First-principles data

At the GGA-PBEsol level, Cd2SSeTe2Zn2 (Amm2) shows a longest distance from S to its first shell of neighbours of 2.550 Å.

At the r²SCAN level, CdCu4S4Se4Si2Zn (P1) (+0.5% strain applied along the [010] axis) shows a longest distance from S to its first shell of neighbours of 2.542 Å and a mean transverse strain of -0.147 %.

According to r²SCAN+rVV10, molybdenum trisulfide (MoS3) (Pnma) (under biaxial strain of -1.2% in the (001) plane) has a longest distance from S to its first shell of neighbours of 2.545 Å and a strain normal to the (001) plane of 1.058 %.

According to r²SCAN+rVV10, CdSnSSe (Pmm2) has a longest distance from S to its first shell of neighbours of 2.842 Å.

At the GGA-PBEsol level, BiInS2 (C2/m) (1.5 GPa) shows a longest distance from S to its first shell of neighbours of 2.740 Å and a change in volume of -2.482 %.

At the HSE06+D3 level, dimorphite (tetraarsenic trisulfide) (0.5 GPa) shows a longest distance from S to its first shell of neighbours of 2.236 Å and a change in volume of -6.812 %.

According to HSE06+D3, FPS3 (Pc) (under biaxial strain of +1.2% in the (100) plane) has a longest distance from S to its first shell of neighbours of 2.114 Å.

At the r²SCAN+D3(BJ) level, S8Sn2TiV (P2/m) (under biaxial strain of +2% in the (001) plane) shows a longest distance from S to its first shell of neighbours of 2.569 Å and a strain normal to the (001) plane of -0.731 %.

At the HSE06+D3 level, C14H8S2 (P2_1/c) (8 GPa) shows a longest distance from S to its first shell of neighbours of 1.704 Å and a change in volume of -25.12 %.

At the HSE level, AsLiSSe (Cm) (under biaxial strain of -1% in the (100) plane) shows a longest distance from S to its first shell of neighbours of 2.176 Å.

At the HSE06+D3 level, sulfur (S) (Cmcm) shows a longest distance from S to its first shell of neighbours of 1.861 Å.

According to HSE, CsNaZnS2 (C2/c) (+1.5% uniaxial strain along [100]) has a longest distance from S to its first shell of neighbours of 2.418 Å and a mean transverse strain of -0.572 %.